Q: What does HSE give for a (112̄0)-oriented AuCoO₂ surface (R3̄m) (film thickness 12.9 Å)?
A: The magnetization M is 0.2 μ_B/atom.